formula & symmetry & theory & transverse speed of sound in a polycrystal [km/s] & elastic Debye temperature [K] \\
\hline
RbTaSI₂Cl₂ & C2 & DFT (PBEsol) & 1.113 & 112.9 \\